Crystal	Space group	System	Method	Remark	Result
scandium(III) chromate	No. 148	(01-12) slab	r²SCAN+rVV10	-	semilocal ionisation potential IP = E_vac − E_V 8.51 eV; semilocal electron affinity χ = E_vac − E_C 5.84 eV
CaReO4	I41/amd	(101) surface	r2SCAN	-	surface energy 0.52 J m⁻²
LaScPd	Amm2	-	r2SCAN	-	shear modulus 9 GPa; modulus of elasticity in tension 26 GPa
CHf2N	No. 166	neutral V_Hf center	r2SCAN	-	formation energy of a vacancy of the most electropositive element 4.64 eV; ΔM_tot per vacancy 0.00 Bohr magnetons
C14 Co3SiW2	-	-	PBEsol	-	net spin moment 0.00 μB/atom
Ni24Ru3OsZn4	Amm2	-	r2SCAN	-	theoretical density 9.99 g/cm^3; energy above the convex hull of competing phases 62 meV per atom; E_coh 4.52 eV atom⁻¹; N(E_F) 1.02 per eV per atom
Hf2N4SrZr	No. 166	-	r2SCAN	-	net spin moment 0.00 μB/atom
TCP	No. 166	-	DD-r²SCANH	-	DD-r2SCANH minimum direct gap minus fundamental gap 0.00 eV
LuN3W	No. 60	-	HSE06	-	computed E_g^dir 3.20 eV; computed SOC-corrected band gap 3.10 eV
GaLaTe2	No. 166	-	r2SCAN	-	atomic volume 34.8 A^3/atom
Cu2NiSiTe4	No. 121	-	HSE06	the magnetic order is undecided	net spin moment 0.00 μB/atom
Cu4STe3	No. 121	-	r²SCAN+rVV10	-	incompressibility 72 GPa